DFT results

When Ru₂NbCN₂ in Pm is calculated with rVV10, the volume is 11.4 Å³/atom.

When RuAsP in Pmn2₁ (-1.5% uniaxial strain along [001]) is calculated with PBE, the volume is 15.8 Å³/atom.

We ran LDA on BaPbTiSnO6 in F-43m (-1.2% uniaxial strain along [001]) and found that its volume is 12.6 Å³/atom.

We ran MACE-MPA-0 (machine-learned potential) on CdZnSn₂O₆ in R3 and found that its volume is 12.7 Å³/atom.